First-principles data

Calculations on an atomically thin sheet of Ga$_2$Se$_5$ (C2/m) (1-layer) with HSE06+D3 yield an ionisation energy of 6.0 eV.